Computed values

GaAl2As3 [#156] was studied in GGA-PBEsol, where its reciprocal of the direction-averaged inverse hole effective mass equals 0.166 mₑ. Within LDA, Sn2PbSi5 [Pm] is found to have a computed bandgap energy of 0.0 eV. Zr3Se2S4 [#2] was studied in r2SCAN+D3(BJ), where its density ρ equals 4.346 g/cm³, its mean nearest-neighbor separation equals 2.588 Å, its a equals 6.420 Å, its cell length b equals 6.421 Å, its c equals 7.011 Å and its mean bond length between the Zr site and its 6 nearest neighbours equals 2.605 Å. An ultrathin sheet of GeSnSe4 (under an in-plane biaxial strain of +0.8%) was studied in LDA, where its CBM depth below vacuum equals 5.7 eV.